Calculated properties

- gas-phase ion-pair formation e⁻ + TiMeCl → TiCl⁺ + CH3⁻ + e⁻: B2GP-PLYP-D3(BJ)//ωB97X-D3(BJ) (remark: not checked against measurements) thermochemical threshold energy at 0 K 9.71 eV
- gaseous GaF(OH)2, name: fluorodihydroxogallium: ωB97M-V//ωB97X-D3(BJ) Ga 4s share of the extra electron's orbital in the relaxed anion 38 %, Ga 4p share of the extra electron's orbital in the relaxed anion 24 %, O 2p share of the extra electron's orbital in the relaxed anion 17 %, F 2p share of the extra electron's orbital in the relaxed anion 6 %, share of the extra electron's orbital in the relaxed anion that lies outside the free atoms' occupied shells 10 %, root-mean-square radius of the extra electron's orbital in the relaxed anion 1.9 Å
- bare copper(111), reaction HfI4 → HfI3* + I* at a full inhibitor layer of acetylacetone (enol) (bound by Hacac → C5H7O2* + ½ H2; 2.7 per nm²), 1.48 nm² surface unit cell: optB88-vdW//r2SCAN+rVV10 (remark: not checked against measurements; the inhibitors move aside, over an unknown barrier) reaction energy (from the separated reactants to the adsorbed products) -2.92 eV
- HCl/GaN(10-10), clean surface, coverage 1.01 per nm², reacted: split into Cl (on Ga) and H (on N), 1 Cl-H bond opened: RPBE-D3//r2SCAN+rVV10 (remark: not checked against measurements) reactive adsorption energy from the gas (negative if exothermic) -2.88 eV
- Si at the (11-22)[1-100] symmetric tilt grain boundary in hcp Ru, substituting for Ru 2.3 Å from the boundary plane, one solute atom per 0.95 nm²: r2SCAN (remark: this method missed its lab check) segregation energy from a substitutional site in bulk Ru (negative if bound) -0.08 eV
- single W atom on freestanding 1H-WSe2 monolayer with two adjacent Se column vacancies (four Se atoms missing): RPBE on r2SCAN+rVV10 geometries (remark: the same calculation in r2SCAN+rVV10 missed its lab check) binding energy (at its deepest site, against the free atom, positive if bound) 5.38 eV, energy relative to the free atom (at the transition state for passing through) -4.12 eV, energy relative to an adatom on the pristine sheet (at its deepest site) -4.79 eV, energy relative to an adatom on the pristine sheet (at the transition state for passing through) -3.54 eV
- Ni2Al3 in P-3m1, C trapped at a vacancy of Ni, C next to 4 Al, including the vacancy's formation, C taken from CH4 with release of H2, removed Ni referred to the pure element: r2SCAN (remark: not checked against measurements) solution energy (without zero-point energy) 5.28 eV, solution energy (with zero-point energy) 4.68 eV
- gas-phase dissociative ionization e⁻ + Zr(OtBu) → Zr⁺ + OtBu + 2 e⁻: CCSD(T)//ωB97X-D3(BJ) (remark: not checked against measurements; an atom's spin-orbit lowering may be too small) thermochemical threshold energy at 0 K 11.74 eV
- a-In–Ga–Zn–O with cation ratio In:Ga:Zn = 1:3:2, O atom (bonded to 2 In, 1 Ga and 1 Zn; 3.94 Å from the defect) at interstitial H (charge +1; as a hydroxyl; nearest metals Zn at 2.4 Å, In at 2.5 Å, In at 2.8 Å, Ga at 2.9 Å and Zn at 2.9 Å): r2SCAN (remark: not checked against measurements; a learned potential made the glass; without the cell's charged background, about 0.2 eV higher per unit of positive charge; with the core hole its sign may differ) initial-state O 1s binding-energy shift (relative to its element's mean in the defect-free film) 0.41 eV, initial-state O 1s binding-energy shift (relative to the same atom without the defect) 0.19 eV
- incorporated water (one molecule, as H2O or two hydroxyls) in InGaZnO4 glass cooled at 3 K ps⁻¹, at a site beside a void where it rests at charge 0 as two hydroxyls, with O bonded to Ga at 1.91 Å, Zn at 2.01 Å, Zn at 2.09 Å, and O bonded to Ga at 2.01 Å, In at 2.26 Å, Fermi level at the conduction band minimum, against water vapour: r2SCAN (remark: a learned potential made the glass; not checked against measurements, and a related check on crystals missed; without dispersion; one site in one model) formation energy (charge 0) -1.46 eV
- an O vacancy near the interface of amorphous Al2O3 on amorphous In3GaZn2O8, 5.2 Å into the amorphous Al2O3 from interface 1, total charge 0, reaction: the O vacancy + H2 → 2 H on its cations: r2SCAN (remark: one path at one site in one model; may include a change elsewhere in the stack; not checked against measurements) energy of the final state relative to the neutral site alone and H2 in the gas -0.71 eV
- RhAl intermetallic in Pm-3m, self-supporting film (orientation (110), thickness 0.63 nm), thickness: 3 atomic layers, top-side adsorbate: ordered Cl at 8 atoms/nm², temperature: 300 K, transport direction: [1-10]: r2SCAN (remark: not checked against measurements; the adsorbed atoms are so close that they probably repel and overlap) ballistic conductance per width (Fermi level shifted by -0.2 eV) 2.66 G₀/nm, ballistic conductance per width (Fermi level shifted by -0.1 eV) 3.19 G₀/nm, ballistic conductance per width (Fermi level shifted by +0.1 eV) 3.28 G₀/nm, ballistic conductance per width (Fermi level shifted by +0.2 eV) 2.93 G₀/nm
- Ia-3 In2O3 with 9.5×10²⁰ Ta atoms/cm³ occupying 3.12% of the In positions, neutral dopants periodically arranged on sites of symmetry 2 with 6-fold oxygen coordination, undoped lattice constants from r2SCAN, SOC omitted: r2SCAN (remark: not checked against measurements; another form is close in energy, and other methods may prefer it) shift on doping of the lowest level into which the valence band edge splits -0.296 eV, spectral weight of the lowest level into which the valence band edge splits 8 %, shift on doping of the second-lowest level into which the valence band edge splits -0.060 eV, spectral weight of the second-lowest level into which the valence band edge splits 82 %
- SrNi4Sn2 intermetallic in I4/mcm, structure optimized with r2SCAN: LAK product ρλ of resistivity and mean free path (constant mean free path, along a) 19.6 ×10⁻¹⁶ Ω m², product ρλ of resistivity and mean free path (constant mean free path, along c) 10.1 ×10⁻¹⁶ Ω m², product ρλ of resistivity and mean free path (constant mean free path, from the conductivity's mean over directions) 14.9 ×10⁻¹⁶ Ω m²
- amorphous In-Zn-O with In:Zn = 1:1, Zn atom (neighbours O at 1.91, 1.94, 2.03 and 2.03 Å; nearest metal Zn at 2.94 Å; 4.0 Å from the defect) at an O vacancy (charge +2; the missing O was bonded to 4 In; nearest metals In at 2.1 Å, In at 2.3 Å, In at 2.6 Å, In at 2.7 Å and Zn at 3.0 Å): r2SCAN (remark: not checked against measurements; a learned potential made the glass; includes a lasting rearrangement of the glass; without the cell's charged background, about 0.2 eV higher per unit of positive charge; with the core hole its sign may differ) initial-state Zn 1s binding-energy shift (relative to its element's mean in the defect-free film) 0.01 eV, initial-state Zn 1s binding-energy shift (relative to the same atom without the defect) 0.53 eV
- bixbyite In2O3 in Ia-3, Mg on In's site next to a vacancy of O, charge +1, on the In site with 6 O at 2.13 to 2.23 Å: r2SCAN Bader charge of O (one atom 2.0 Å from the defect's centre) -1.34 e, Bader charge of O (one atom 2.1 Å from the defect's centre) -1.37 e, Bader charge of O (one atom 2.5 Å from the defect's centre) -1.33 e, Bader charge of O (one atom 2.7 Å from the defect's centre) -1.33 e, Bader charge of In (one atom 2.8 Å from the defect's centre) 1.86 e, Bader charge of O (one atom 3.2 Å from the defect's centre) -1.34 e